DFT results

When bilayer PtS2 (antiparallel, midway between AbC AcB and AbC BaC) (stacking order: bottom → top, anions: uppercase) is calculated with DFT (LDA) (remark: not checked against measurements), the relative energy ΔE (reference: AbC AcB stacking) is 30.05 meV per unit cell and the vertical distance between the nearest atomic planes of adjacent layers is 2.788 Å.

When an anti-aligned van der Waals bilayer of HfSe2 with an AbC bottom layer and a CbA top layer (εxx = εyy = +2%, atomic planes listed from the bottom, A/B/C for anions and a/b/c for cations) is calculated with r2SCAN+rVV10 (remark: not checked against measurements), the relative energy ΔE (reference: AbC AcB stacking) is 69.15 meV per unit cell and the vertical distance between the nearest atomic planes of adjacent layers is 3.759 Å.